DFT results

amorphous InZnO_x (In/Zn = 2/1), Zn atom (bonded to 4 O; 2.41 Å from the defect) at interstitial H (charge +1; as a hydroxyl; nearest metals Zn at 2.4 Å, In at 2.5 Å, In at 2.6 Å, In at 2.7 Å and Zn at 2.8 Å)
functional: HSE06 on r²SCAN geometries
remark: such values missed their lab check; a learned potential made the glass
⁶⁷Zn quadrupolar coupling constant C_Q: 21.2 MHz